DFT results

(010)-oriented MoSi2Ti surface (space group P2_1/m), 6.0 Å film by SevenNet-0 (machine-learned potential) => E_surf 1.6 J m-2
(11-20)-oriented C3Nb4 surface (space group R3m), 7.8 Å film by MEAM (force field) => E_surf 2.5 J m-2
(010)-oriented GeSiTiZr surface (space group P2_1/m), 3.7 Å film by DFT (PBEsol) => E_surf 1.9 J m-2
TiSi (space group Cmmm), (010) surface, 8.4 Å film by DFT (PBE) => E_surf 1.2 J m-2
(110)-oriented β-AlLi surface, 9.0 Å film by DFT (PBEsol) => E_surf 0.8 J m-2
ZrTiSi2 (space group Pmc21), (010) surface, 10.3 Å film by DFT (PBEsol) => E_surf 2.5 J m-2
C40 TaSi2 (space group P6422), (0001) surface, 10.9 Å film by DFT (LDA) (remark: doubtful: it includes the strain energy of another functional's geometry) => E_surf 2.8 J m-2
(10-10)-oriented AlC2V surface (space group P6_3mc), 11.4 Å film by MACE-MPA-0 (machine-learned potential) => E_surf 1.7 J m-2
(100)-oriented D022 Al3Ti surface, 5.7 Å film by DFT (PBEsol) => E_surf 2.0 J m-2
(11-20)-oriented AsIn2P surface (space group R3m), 6.3 Å film by PBE+D3(BJ) (remark: doubtful: it includes the strain energy of another functional's geometry) => E_surf 0.8 J m-2
(11-20)-oriented As2GaIn surface (space group P3m1), 8.4 Å film by r²SCAN+D3(BJ) (remark: doubtful: it includes the strain energy of another functional's geometry) => E_surf 0.6 J m-2
IrNiSi2 (space group Pmc21), (010) surface, 12.0 Å film by DFT (PBE) => E_surf 2.6 J m-2
(110)-oriented Cu surface, 11.3 Å film by LDA (VWN) (remark: doubtful: it includes the strain energy of another functional's geometry) => E_surf 2.1 J m-2; vs measured: Cu (Fm-3m): mean surface energy 1.65 J/m²
(001)-oriented FeLiO2 surface (space group I4_1/amd), 4.1 Å film by DFT (PBEsol) => E_surf 0.7 J m-2
(010)-oriented orthorhombic InLiSe2 surface, 4.3 Å film by DFT (PBE) => E_surf 0.3 J m-2
(11-20)-oriented N2SiZn surface (space group P3m1), 10.7 Å film by r²SCAN+D3(BJ) => E_surf 1.4 J m-2